DFT results

At the MACE-MPA-0 (machine-learned potential) level, the (110) surface of TiNiAg [I4mm] (13.4 Å film) shows a γ_surf of 1.4 J/m2.
At the TM level, NiCo4Ru5 [P4/m] (remark: doubtful: it includes the strain energy of another functional's geometry) shows an enthalpy of formation of 0.2 eV atom⁻¹.
According to DFT (LDA), a neutral V_Rh center in Rh3ScB4 [P63/m] (32-atom supercell) has a density of electronic states g(E) within roughly 0.4 eV on either side of the Fermi level of 0.251 states/eV per atom.
At the PET-OMat-S (machine-learned potential) level, Cu2Ag3Co [P3m1] shows an elastic constant C44 of 28.53 GPa, a ν (Hill average) of 0.364, a longitudinal wave velocity of the polycrystalline aggregate of 4.080 km/s, a polycrystalline shear wave velocity of 1.887 km/s and a Debye temperature from elastic wave velocities of 257.7 K.
At the DFT (PBEsol) level, Co4WNb [F-43m] shows a density of electronic states g(E) within roughly 0.4 eV on either side of the Fermi level of 1.577 states/eV per atom, a near-EF spin polarization of -5.26 % and a largest atomic spin magnetic moment of 0.218 μB.
According to hybrid DFT (HSE06), the (11-20) surface of CuGePS [R3m] (7.5 Å film) has a theoretical minimum direct band gap of 1.556 eV.
At the r²SCAN+SOC level, a W_Hf center in MoHfGe [P31m] (sublattice concentration 1/9) (remark: doubtful: it includes the strain energy of another functional's geometry) shows a substitutional energy of 1.8 eV.
At the PET-OMat-S (machine-learned potential) level, CoPTe [P21/c] (remark: without LO-TO splitting) shows a highest phonon wavenumber at q = 0 (without LO–TO splitting) of 374 cm-1.
According to hybrid DFT (HSE06), the (100) surface plane of ZnHgBeS3 [Imm2] (film thickness 7.4 Å) has an ionization potential (IP) of 6.0 eV.
At the DFT (PBEsol) level, a Se_O center in BiY2O2 [I4/mmm] (sublattice concentration 1/10) shows a substitutional energy of 6.0 eV.
According to r²SCAN+SOC, Cu2Zr2Si2AsP [P4mm] has a density of electronic states g(E) within roughly 0.4 eV on either side of the Fermi level of 0.181 states/eV per atom.
At the hybrid DFT (HSE06) level, the (110) surface plane of quaternary Heusler SnCoRhMn [F-43m] (film thickness 4.3 Å) shows a net magnetic moment μ of 1.5 μB per atom.
According to hybrid DFT (HSE06), Mg8La [I4/mmm] has a theoretical bandgap energy of 0.0 eV.
At the SevenNet-l3i5+D3(BJ) (machine-learned potential) level, a Ni_Rh center in RhAcH6 [R-3m] (sublattice concentration 1/4) shows a substitutional energy of 0.5 eV.
At the DFT (r2SCAN) level, a vanadium atom occupying a Ti lattice site in PdTiGe [P31m] (sublattice concentration 1/9) shows a density of electronic states g(E) within roughly 0.4 eV on either side of the Fermi level of 0.602 states/eV per atom.
At the MACE-MPA-0 (machine-learned potential) level, Ti5C4O [Immm] shows an enthalpy of formation of -1.3 eV atom⁻¹.
According to DFT (PBEsol), SnAg2Si3As6 [P1] has an average distance between Si and its 4 nearest neighbours of 2.398 Å.
According to PET-OMat-S (machine-learned potential), the (10-10) surface plane of ZrHf2C2N [P-3m1] (film thickness 11.3 Å) has a γ_surf of 3.4 J/m2.
According to vdW-DF2, a Cu_Pb center in beta-lead dioxide [P42/mnm] (sublattice concentration 1/8) has a substitutional energy of 3.1 eV.
At the DFT (PBEsol) level, Al substituting for In (site 3 of 3) in In6GaN7 [I-4m2] (16.7% Al) shows a theoretical HOMO-LUMO gap of 0.113 eV and a theoretical largest energy gap near the Fermi level of 0.210 eV.
According to DFT (PBEsol), Ca2Au2Zn [P4/mbm] has a lowest optical phonon frequency at Γ (imaginary shown as negative) of 20.91 cm-1.
At the DFT (r2SCAN) level, a neutral As interstitial in In5GaP4As2 [P3m1] (36-atom cell, from the pure elements) shows a defect formation energy of 2.3 eV.
According to DFT (r2SCAN), a W_Ti center (site 1 of 3) in Co3Ti5 [P4/mmm] (sublattice concentration 1/20) has a density of electronic states g(E) within roughly 0.4 eV on either side of the Fermi level of 0.780 states/eV per atom, a near-EF spin polarization of 19.41 % and a largest atomic spin magnetic moment of 1.439 μB.
At the r²SCAN+D3(BJ)-ATM level, the (110) surface plane of zircon-type scandium vanadate (film thickness 4.8 Å) (remark: doubtful: it includes the strain energy of another functional's geometry) shows a γ_surf of 1.0 J/m2.
At the DFT (LDA) level, TiMo2Se3Te3 [Cm] shows a density of electronic states g(E) within roughly 0.4 eV on either side of the Fermi level of 0.403 states/eV per atom.
According to DFT (r2SCAN), Bi4Se4ICl3 [Pm] (remark: doubtful: the cell and its end members may not have kept one structure) has a mixing energy relative to BiSeI and BiSeCl in the Pnma structure of 9.745 meV atom⁻¹.
At the DFT (r2SCAN) level, a neutral Zn_Ga center in Ga4ZnIr [I4/mcm] (24-atom cell, μi = μi(pure element)) shows a defect formation energy of 0.3 eV.
At the DFT (r2SCAN) level, O substituting for B in AlB2 [P6/mmm] (2.08% O) shows a density of electronic states g(E) within roughly 0.4 eV on either side of the Fermi level of 0.117 states/eV per atom.
At the hybrid DFT (HSE06) level, the (10-10) surface of Y3Pt2AuZn3 [P-62m] (12.6 Å film) shows a work function of 3.3 eV.
According to DFT (r2SCAN), TiHf3Se8 [P1] has an atomic volume of 22 Å³ per atom.
According to Stillinger-Weber (force field), Cd5SSeTe3 [R3m] has a G_Hill of 24.21 GPa, a polycrystalline Young's modulus (Hill) of 62.08 GPa, an elastic constant C11 of 81.33 GPa, an elastic constant C12 of 31.52 GPa, an elastic constant C13 of 28.88 GPa and an elastic constant C33 of 86.63 GPa.
At the hybrid DFT (HSE06) level, a neutral C_i center in Ta4Zr3C7 [P1] (42-atom supercell) shows a density of electronic states g(E) within roughly 0.4 eV on either side of the Fermi level of 0.229 states/eV per atom.